{"formula": "gaseous MgCp(tBu)", "case": "name: (tert-butyl)(cyclopentadienyl)magnesium", "xc": "ωB97X-D3(BJ)", "shortest Mg-C distance (center to ligand) [Å]": 2.101, "longest Mg-C distance (center to ligand) [Å]": 2.321, "C-Mg-Cp angle [degrees]": 180}